| Formula | Case | Theory | Remark | Result |
|---|---|---|---|---|
| W (110), bare | reaction Mo(MeCp)(CO)2(NO) → Mo(MeCp)(CO)(NO)* + CO* (Mo(MeCp)(CO)2(NO) = dicarbonyl(methylcyclopentadienyl)(nitrosyl)molybdenum), 1.13 nm² cell, gas at 10 Pa | transition-state theory on optB88-vdW//r²SCAN+rVV10 | r2SCAN+rVV10 missed its lab check on sticking probabilities; the adsorbed molecule has a nearly broken bond; the product can fall back, so it assumes a further step that takes 1 s; with estimated vibrations | lg(r_net / s⁻¹) per site, competing pathways excluded, T = 150 °C -1.2; lg(r_net / s⁻¹) per site, competing pathways excluded, T = 250 °C -1.1; lg(r_net / s⁻¹) per site, competing pathways excluded, T = 350 °C -1.0; lg(r_net / s⁻¹) per site, competing pathways excluded, T = 450 °C -0.9 |
| amorphous SiO2 with 4.1×10¹⁴ OH/cm² | reaction [C8H11O2Si]* + Ru(tmm)(CO)3 → [C8H11O2Si]Ru(tmm)(CO)2* + CO (Ru(tmm)(CO)3 = tricarbonyl(trimethylenemethane)ruthenium) at a full inhibitor layer of trimethoxy(phenyl)silane (bound by SiPh(OMe)3 + H* → SiC8H11O2* + CH4O; 2.1 per nm²), less one molecule per cell,, 1.45 nm² cell, gas at 10 Pa | transition-state theory on optB88-vdW//r²SCAN+rVV10 | not checked against measurements; an unconfirmed saddle; one patch of a glass that a learned potential made; the reference layer relaxed to a lower form; the separated products may be too high; the slab has a lower form; with estimated vibrations | lg(r_net / s⁻¹) per site, competing pathways excluded, T = 150 °C -18.8; lg(r_net / s⁻¹) per site, competing pathways excluded, T = 250 °C -15.6; lg(r_net / s⁻¹) per site, competing pathways excluded, T = 350 °C -13.3 |
| a-Si3N4 with an areal density of 4.3 per nm² for NH2 and 4.3 per nm² for NH | reaction N-H* + Ge2H6 → N-GeH2(GeH3)* + H2, 1.16 nm² cell, gas at 10 Pa | transition-state theory on ωB97M-V//r²SCAN+rVV10 | r2SCAN+rVV10 missed its lab check on sticking probabilities; its edge-sharing tetrahedra may be unusually reactive; one patch of a glass that a learned potential made; the slab has a lower form; with estimated vibrations | lg(r_net / s⁻¹) per site, competing pathways excluded, T = 150 °C -16.9; lg(r_net / s⁻¹) per site, competing pathways excluded, T = 250 °C -13.5; lg(r_net / s⁻¹) per site, competing pathways excluded, T = 350 °C -11.2; lg(r_net / s⁻¹) per site, competing pathways excluded, T = 450 °C -9.5 |
| Ru (0001), bare | reaction Ru(acac)2(CO)2 → Ru(acac)2(CO)* + CO* (Ru(acac)2(CO)2 = bis(acetylacetonato)dicarbonylruthenium) at a full inhibitor layer of (dimethylamino)trimethylsilane (bound by SiMe3(NMe2) → SiC5H14N* + ½ H2; 1.9 per nm²), 1.57 nm² cell, gas at 10 Pa | transition-state theory on optB88-vdW//r²SCAN+rVV10 | not checked against measurements; a lower path may exist; from a constrained structure, not a true saddle; the inhibitors move aside, over an unknown barrier; the product can fall back, so it assumes a further step that takes 1 s; the top may be a constrained point on the way into the layer; with estimated vibrations | lg(r_net / s⁻¹) per site, competing pathways excluded, T = 150 °C 0.3; lg(r_net / s⁻¹) per site, competing pathways excluded, T = 250 °C -1.9; lg(r_net / s⁻¹) per site, competing pathways excluded, T = 350 °C -4.1 |
| amorphous Al2O3 with 7.2×10¹⁴ OH/cm² | reaction O-H* + AlMe2(OiPr) → O-AlMe(OiPr)* + CH4 (AlMe2(OiPr) = isopropoxodimethylaluminium), 1.11 nm² cell, gas at 10 Pa | transition-state theory on r²SCAN+rVV10 | this method missed its lab check on sticking probabilities; includes a surface proton's move; one patch of a glass that a learned potential made; the slab has a lower form; with estimated vibrations | lg(r_net / s⁻¹) per site, competing pathways excluded, T = 150 °C 4.2; lg(r_net / s⁻¹) per site, competing pathways excluded, T = 250 °C 4.3; lg(r_net / s⁻¹) per site, competing pathways excluded, T = 350 °C 4.3; lg(r_net / s⁻¹) per site, competing pathways excluded, T = 450 °C 4.3 |